Calculated properties

barium zirconium lead oxide (Ba4Zr3PbO12) [#229], uniaxial [111] strain of +1.6%; SevenNet-l3i5 (machine-learned potential); lowest optical phonon frequency at Γ (imaginary shown as negative): 32.00 cm⁻¹